First-principles data

When a (100)-oriented Ba₂CuN₂ surface (space group No. 139) (film 4.0 angstroms in thickness) is calculated with r2SCAN meta-GGA, the vacuum work function is 1.5 eV.

We ran HSE06 hybrid DFT on a (110)-oriented MgGa₂ surface (space group No. 139) (film 4.3 angstroms in thickness) and found that its vacuum work function is 4.2 eV.

We ran GGA-PBEsol on a (100)-oriented IrAsTe surface (space group No. 31) (film 5.9 angstroms in thickness) and found that its vacuum work function is 4.9 eV.

When a (112̄0)-oriented HfAuIn surface (space group No. 187) (film 4.7 angstroms in thickness) is calculated with HSE06 hybrid DFT, the vacuum work function is 4.5 eV.

We ran HSE06 hybrid DFT on a neutral Zr vacancy (site 2 of 2) in a sheet of Zr₃TaSe₈ (periodic cell with 36 atoms) and found that its vacuum work function is 6.1 eV.

We ran r2SCAN+rVV10 on the (110) surface of Fe8Ga (space group I4/mmm) (17.9 Å film) and found that its vacuum work function is 4.9 eV.

When a (112̄0)-oriented MgCu₂In surface (space group No. 194) (film 10.9 angstroms in thickness) is calculated with r2SCAN meta-GGA, the vacuum work function is 4.5 eV.

When a (100)-oriented CoNiInSb surface (space group No. 4) (film 14.6 angstroms in thickness) is calculated with HSE12s, the vacuum work function is 4.6 eV.